Simulation summary

Compound & Space group & Case & Method & Remark & Result \\
\hline
aqueous conversion of [Fe(C4H3O6)(H2O)3] (octahedral, sextet, ligand bound by 1 alcohol O and 2 carboxyl O, protonated at alcohol O) to [Fe(C4H4O6)(OH)(H2O)2] (octahedral, sextet, ligand bound by 1 alcohol OH and 2 carboxyl O, protonated at alcohol O and coordinated alcohol O) & - & balanced by liquid water; ligand, in any protonation state: L-tartrate & LC-ωPBE-D3(BJ)/SMD//B3LYP-D4 with no outer waters & not checked against measurements & standard Gibbs energy change (ΔG°, 25 °C) 9.7 kJ/mol \\
Pd₇Se₂ & P2₁/c & relaxed using the r2SCAN functional, b the shortest axis and c the longest & LAK & - & ρ×λ figure of merit (constant mean free path, from the isotropic average of the conductivity tensor) 24.2 ×10⁻¹⁶ Ω m² \\
a 2-atom Ta cluster on bare GaAs(110) & - & lowest form found, including any reaction with the surface & rev-vdW-DF2 & the same calculation in r2SCAN+rVV10 missed its lab check; may include a change of the surface itself; it reacts with the surface, and a lower structure may well be missing & binding energy per atom relative to isolated adatoms (positive = bound) 0.94 eV; E_form per atom (vs. bulk metal) 1.81 eV; binding energy per atom relative to free atoms (positive = bound) 6.44 eV \\
gas-phase reaction SiHMe3 + HF → SiHMe2F + CH4 & - & - & PBE0-D3(BJ) & - & imaginary frequency of the transition state (absolute value) 891 cm^-1; transition-state F-H bond length (bond being broken) 1.230 Å; transition-state Si-C bond length (bond being broken) 2.169 Å; TS C-H bond distance (bond being made) 1.295 Å; TS Si-F bond distance (bond being made) 2.013 Å \\
gaseous V(SiH3)3 & - & name: tris(silyl)vanadium & ωB97X-D3(BJ) & - & ZPE 1.988 eV \\
dinickel silicide & Pnma & vacant silicon site & r²SCAN + transition-state theory with r²SCAN vibrations & this method missed its lab check on diffusion in compounds; a lower path may exist & log10(D_defect,c / cm² s⁻¹) at 300 °C -22.1 \\
Br in place of one Si atom in the top plane of the Co/Si-terminated CoSi(100) surface & - & Br relaxes off the site & rev-vdW-DF2 & this method missed its lab check on pure metals & E_segr from a like site at 4.4 Å depth to this site (negative if exothermic) -5.01 eV \\
amorphous SiO₂ film surface with an areal OH density of 4.1/nm² & - & reaction O-H* + Hf(NMe2)4 → O-Hf(NMe2)3* + HNMe2 (Hf(NMe2)4 = tetrakis(dimethylamido)hafnium) at a full inhibitor layer of tris(dimethylamino)(methyl)silane (bound by SiMe(NMe2)3 + H* → SiC5H15N2* + C2H7N; 1.4 per nm²), supercell area of 1.45 nm² & r²SCAN+rVV10 & one patch of a glass that a learned potential made; the slab has a lower form & reacting H–N bond distance at the saddle point 1.06 Å; reacting Hf–O bond distance at the saddle point 3.19 Å; reacting O–H bond distance at the saddle point 1.62 Å; reacting Hf–N bond distance at the saddle point 2.26 Å \\
W & Im-3m & off-center O on W's site & RPBE + defect scattering theory & spin-orbit coupling would change it & dilute-limit defect resistivity per at.% 13.1 μΩ cm per at.% \\
gas-phase dissociative ionization e⁻ + Ga(C5Me5) → Ga⁺ + C5Me5 + 2 e⁻ & - & - & PBE0-D3(BJ)//ωB97X-D3(BJ) & not checked against measurements & reaction threshold energy from thermochemistry at 0 K 9.33 eV \\
ordered Si₀.₅Ge₀.₅ & F4̄3m & Ge recoil, primary knock-on atom with 4 bonds to Si, given 17.2 eV of kinetic energy along [0.32 -0.48 1], 26° from head-on with a bonded neighbor, aimed 1.1 Å wide of the Si atom 2.2 Å ahead, one 144-atom simulation at 0 K & RPBE on r²SCAN geometries & not checked against measurements & max. PE over trajectory frames (perfect lattice taken as zero) 13.14 eV \\
cobalt & P6₃/mmc & stretched along [21̄1̄0] with all other stress components relaxed to a constant 2 GPa hydrostatic tension, stress and strain in excess of their hydrostatic values & PBEsol & - & [0001] lateral strain at a longitudinal tensile strain of 10% -2.0 % \\
an O vacancy near the interface of amorphous ZrO2 on amorphous SiO2 & - & 1.5 Å into the amorphous SiO2 from interface 1, total charge +1, reaction: H in the O vacancy → the vacancy + H on a nearby anion & HSE06 & one path at one site in one model; may include a change elsewhere in the stack; not checked against measurements & barrier for the forward reaction 2.52 eV; reverse barrier 0.46 eV; reaction energy ΔE_r (E_FS − E_IS) 2.06 eV \\
atomic H adlayer on the Sc/Si-terminated ScSi(010) surface (c < a < b) & - & A = 1.16 nm² & r²SCAN+rVV10//rev-vdW-DF2 & not checked against measurements; the surface itself rearranges; the program warned about an electronic state & average formation energy per adsorbed species at 23.2 per square nanometre, relative to H₂ in the gas phase 0.07 eV \\
2H-WSe₂ (P63/mmc) doped on the W site to Nb/(Nb + W) = 12.5% (2.0×10²¹ cm⁻³) & - & bulk layered material, ordered neutral dopants, lattice constants fixed at pristine r2SCAN+rVV10 values, SOC neglected & r²SCAN on r²SCAN+rVV10 geometries & the same calculation in HSE06 missed its lab check & optical effective mass along c of the undoped host in the rigid-band approximation at the same hole concentration 1.45 m₀; optical mass m*_opt normal to c (undoped host, rigid bands, same hole concentration) 0.760 m₀ \\
a single In adatom on Si(111), with one H on each top Si atom & - & - & transition-state theory on HSE06//r²SCAN+rVV10 with r²SCAN+rVV10's prefactor & the same calculation in r2SCAN+rVV10 missed its lab check on barriers; a lower site between the capping atoms may have been missed; the program warned about an electronic state; only a scale, as the barrier is under 3 kT & adatom hop rate per path along the easy diffusion direction at 250 °C 6e+10 s⁻¹; adatom hop rate per path along the easy diffusion direction at 400 °C 1.1e+11 s⁻¹ \\
hexagonal gallium(III) nitride & - & iridium atom occupying a gallium lattice site, spin state with total moment 1 μB for defect charge +1 and 2 μB for defect charge 0 & r²SCAN & this method missed its lab check & (0/+1) defect level above the top of the valence band 1.48 eV; (0/+1) defect level below the bottom of the conduction band 0.88 eV \\
adsorbed Mo(PF₃) on silicon-terminated MoSi₂(101̄1) (hexagonal polymorph) & - & - & rev-vdW-DF2 & - & q_ads (Bader) 0.07 e; work function shift on adsorption at 1 adsorbate per 1.07 nm² 0.05 eV; wavenumber of the stiffest harmonic adsorbate mode 812 cm^-1 \\
bare TiN(100) & - & reaction MoCl5 → MoCl4* + Cl* at a full inhibitor layer of butanal (bound by butanal → C4H7O* + ½ H2; 5.6 per nm²), less one molecule per cell,, 1.78 nm² cell, gas at 10 Pa & transition-state theory on rev-vdW-DF2//r²SCAN+rVV10 & not checked against measurements; a product has no bond to the surface, and might desorb; from a constrained structure, not a true saddle; its electronic state is in doubt; the adsorbed precursor is ionized, so this holds only at about one per cell; the product can fall back, so it assumes a further step that takes 1 s; with estimated vibrations & log10(r_net / s⁻¹) per site at 250 °C, competing reactions neglected 0.4; log10(r_net / s⁻¹) per site at 400 °C, competing reactions neglected -3.0; log10(r_net / s⁻¹) per site at 550 °C, competing reactions neglected -5.1 \\
amorphous mixed oxide of indium, gallium and zinc in the atomic proportions 1:1:2 & - & Ga atom (bonded to 4 O at 1.81 to 1.89 Å) (the higher in coupling of 2 such), defect-free, melt-quenched sample 1 & r²SCAN & such values missed their lab check; a learned potential made the glass & ⁷¹Ga quadrupole coupling C_Q (eQV_zz/h) 21.3 MHz; asymmetry η_Q of the quadrupole coupling tensor 0.66 \\
N(CH₃)₂* -> CH₃NCH₂* + H* on PtSi(011) with Si termination, in the b < a < c setting & - & - & harmonic transition-state theory on r²SCAN+rVV10//rev-vdW-DF2 & the same calculation in rev-vdW-DF2 missed its lab check on barriers & base-10 logarithm of the forward reaction rate constant in s⁻¹ at 200 °C 5.3; base-10 logarithm of the forward reaction rate constant in s⁻¹ at 300 °C 6.5; base-10 logarithm of the forward reaction rate constant in s⁻¹ at 400 °C 7.3; log10 of the backward rate constant in site⁻¹ s⁻¹ at 300 °C and unit coverages 5.5 \\
isolated neutral H–Mn diatomic system & - & zero of energy at infinitely separated atoms, lowest electronic state obtained & scalar-relativistic LDA & not checked against measurements & interatomic potential energy U(r) at r = 1.2 Å -0.962 eV; interatomic potential energy U(r) at r = 1.3 Å -1.733 eV \\
amorphous HfO2 on amorphous InGaZn4O7 & - & O atom (bonded to 1 H at 0.97 Å, 1 Zn at 1.98 Å and 1 Hf at 2.24 Å; bonded to the added H; 1.2 Å into the amorphous InGaZn4O7 from the interface) at an O vacancy with added NH (charge +4; 0.4 Å into the amorphous InGaZn4O7 from the interface) in a stack & HSE06 ΔSCF & atoms' shifts narrowly missed their lab check; one small model of the interface; includes a wider rearrangement of the stack; atoms move off their sites; the passivant doesn't stay bonded at the defect & O 1s BE shift vs. the same atom without the defect 2.39 eV \\
gas-phase reaction GaH2(OEt) → GaH + EtOH & - & - & CCSD(T)//PBE0-D3(BJ) & not checked against measurements & 298 K reaction enthalpy 125.1 kJ/mol \\
Ti₅Ge₃ & P6₃/mcm & DFT-r2SCAN optimised crystal structure & HSE06 + Boltzmann transport with a constant mean free path & the same calculation in r2SCAN missed its lab check; a component's sign depends on the scattering that is assumed & ordinary low-field Hall coefficient R_H for B ∥ a at 295 K (negative for electrons) 2.22 ×10⁻¹⁰ m³/C; R_H (ordinary, B → 0, B ∥ c, T = 295 K, negative if electron-like) 11.7 ×10⁻¹⁰ m³/C; directionally averaged low-field Hall coefficient R_0 at T = 295 K 5.37 ×10⁻¹⁰ m³/C \\
H-decorated O vacancy near the interface of amorphous HfO₂ on amorphous In₃GaZn₂O₈ & - & a-HfO₂ side of interface 2, d = 0.0 Å & HSE06 & one site in one model; the passivant doesn't stay bonded at the defect & integrated spin density in charge state +3 0.00 μB; d_min of the H atom (bond to O, q = +3) 0.987 Å; net atomic charge on the H atom from IAO population analysis, charge state +3 0.36 e \\
isolated neutral Cs–Pb diatomic system & - & lab energies for Cs on stationary Pb, classical scattering off the repulsive wall of the lowest electronic state found & scalar-relativistic r²SCAN & not checked against measurements & nuclear stopping cross-section ε_n at an incident energy of 164 eV 511 eV Å²; nuclear stopping cross-section ε_n at an incident energy of 492 eV 973 eV Å²; nuclear stopping cross-section ε_n at an incident energy of 1641 eV 1870 eV Å²; nuclear stopping cross-section ε_n at an incident energy of 4924 eV 3110 eV Å² \\
amorphous mixed oxide of indium, gallium and zinc in the atomic proportions 1:3:2 & - & O atom (bonded to 2 In and 2 Zn; 3.68 Å from the defect) at interstitial H (charge +1; as a hydroxyl; nearest metals Ga at 2.5 Å, Zn at 2.6 Å, Zn at 2.6 Å, Zn at 2.7 Å and Zn at 2.7 Å) & r²SCAN & not checked against measurements; a learned potential made the glass; without the cell's charged background, about 0.2 eV higher per unit of positive charge; with the core hole its sign may differ & initial-state chemical shift of the O 1s binding energy from its mean in the defect-free film 0.19 eV; O 1s binding energy shift in the initial-state approximation, relative to the same atom without the defect 0.03 eV \\
ring cleavage of surface-bound cyclo[C(CHC)CHCHCHCH] to give the open-chain species CHCHCHCHCCHC* on Ir(111) & - & - & optB88-vdW//rev-vdW-DF2 & the same calculation in rev-vdW-DF2 missed its lab check & transition-state energy relative to the adsorbed reactant 1.28 eV \\
SiH2(NEt2)2 adsorbed on bare cubic TaN(100), distorted & - & molecularly adsorbed at 0.65 per nm² & r²SCAN+rVV10 & this method missed its lab check; the thin slab distorts; the surface is metastable, as it has a lower form & E_ad (negative values indicate attraction to the surface) -3.00 eV \\
ruthenium aluminide & Pm3̄m & freestanding 1.05 nm (110) film, number of atomic layers: 5, T: 300 K, transport axis: [11̄0] & RPBE on rescaled r²SCAN geometries & not checked against measurements; functionals differ widely on its moments & width-normalised Sharvin conductance G_Sh/W 12.5 G₀/nm; ballistic Landauer conductance per cross-sectional area G/A 0.907 ×10¹⁵ S/m²; area-normalized ballistic conductance relative to bulk 0.683; CRTA conductivity divided by the bulk value at identical τ 0.524 \\
polar orthorhombic (Pca21) ZrO2 with Ti on 6.25% of the cation sites & - & (111) film at +1% biaxial strain, one quasi-random Zr30Ti2O64 cell, single domain, axis 1 the long one and 3 along the polarization as counted from fluorite & r²SCAN+rVV10 & not checked against measurements & 33 component of the piezoelectric stress tensor e -2.07 C/m²; 31 component of the piezoelectric stress tensor e -3.10 C/m²; 32 component of the piezoelectric stress tensor e -2.55 C/m²; 15 component of the piezoelectric stress tensor e -0.51 C/m²; 24 component of the piezoelectric stress tensor e 0.66 C/m² \\